Simulation summary

MgGeP2 (I-42d) by r²SCAN, quasi-harmonic to first order → average linear CTE at 300 K (r2SCAN) 4.7 ppm/°C, r²SCAN mean coefficient of linear thermal expansion (CLTE) between 300 and 1000 K 5.6 ppm/°C, r2SCAN Grüneisen parameter γ at 300 K 0.60, isochoric temperature derivative of pressure at 300 K from r2SCAN 0.98 MPa/K, axial thermal expansivity along a at T = 300 K from r²SCAN 6.9 ppm/°C, α_b (300 K, r2SCAN) 6.9 ppm/°C
LuCuAsO (#129) by r²SCAN → modulus of rigidity 35 GPa, Young modulus 92 GPa
RbNaSnTe₅ (#140) by r²SCAN+rVV10 → bulk modulus B_0 24 GPa
ScAsS (#11) by r²SCAN → modulus of rigidity 61 GPa, Young modulus 151 GPa
NaLaScSbO₆(110) (#4) by r²SCAN → E_surf 1.25 J/m^2
ordered CdTe₀.₂Se₀.₈ (#156) by Boltzmann equation in r²SCAN+rVV10 → relative coherence contribution to the lattice thermal conductivity at 300 K (BTE, r2SCAN) 5.55 %, ratio of κ_L in the most conductive direction to that in the least conductive at 300 K (Boltzmann transport, r²SCAN) 1.33, 300 K lattice thermal conductivity (LTC) in the lowest-κ direction from r2SCAN Boltzmann transport calculations 2.50 W m⁻¹ K⁻¹, r2SCAN BTE mode-averaged phonon linewidth normalized by frequency at 300 K 3.07 %, average lattice thermal conductivity at 300 K from the Boltzmann transport equation with r2SCAN 3.05 W m⁻¹ K⁻¹
Na₂Zn₂Si₂O₇ (#40) by r²SCAN → atomic volume 12.3 A^3/atom
CaLaFeTaO6 (Pc) by r²SCAN+U → crystal density 6.75 g/cm3, energy above the convex hull of competing phases -3 meV atom⁻¹